Calculated properties

ZrSn2S5Se, sheet by DFT-PBE → hole mass (harmonic mean over directions) 0.377 m_e
lithium platinum carbide (Li2PtC2) (P-3m1) by SevenNet-0 (machine-learned potential) → shear modulus (Hill average) 23.44 GPa, Young's modulus (Hill average) 62.48 GPa, elastic constant C11 46.90 GPa, elastic constant C12 29.17 GPa, elastic constant C13 34.55 GPa, elastic constant C33 489.5 GPa
Hg2SO4 (mercurous sulfate) (P2/c), biaxially strained by -3% in the (001) plane, cell otherwise fixed by r2SCAN+rVV10 → calculated smallest direct gap 3.251 eV
scandium gallium aluminum oxide (ScGaAl2O6) (P-3m1), fixed ScInAl2O6 cell by DFT-PBE → mean distance to the nearest neighbour 1.959 Å, mean distance from the Ga site to its 6 nearest neighbours 2.129 Å